CaAsSe3 (#1) by HSE06 hybrid DFT -> calculated lowest direct bandgap 1.82 eV, calculated energy gap including spin-orbit interaction 1.62 eV